r2SCAN meta-GGA gives Lu<sub>2</sub>O(CO<sub>3</sub>)<sub>2</sub> (space group P4<sub>2</sub>/m) a formation energy of -2.53 eV/atom.

r²SCAN, averaged at 300 K predicts that BaSrBiTaO<sub>6</sub> (space group P2<sub>1</sub>) has a mean hole mass of 0.86 mₑ.

r2SCAN meta-GGA predicts that Ga<sub>2</sub>AlP<sub>3</sub> (space group Cmc2<sub>1</sub>) has a magnetic moment of 0.00 μB/atom.

anisotropic Eliashberg theory in PBEsol gives Zr<sub>2</sub>BeB<sub>3</sub> (space group Pmm2) a superconducting temperature by anisotropic Eliashberg theory of 0.0 K.

HSE06 hybrid DFT gives AlZrF<sub>7</sub> (space group Cmme) a computed band gap of 7.78 eV.

GGA-PBE gives YBeBr (space group P-3m1) a formation energy of -0.91 eV/atom.

G₀W₀@r²SCAN (with r²SCAN's spin-orbit coupling added) gives PbF<sub>2</sub> (lead(II) fluoride) (space group Amm2) a computed least direct gap by G0W0 with spin-orbit coupling of 5.74 eV and a computed excess of the least direct gap over the band gap by G0W0 with spin-orbit coupling of 0.05 eV.

r2SCAN meta-GGA predicts that MgIrSn (space group F-43m) has a formation energy of -0.40 eV/atom.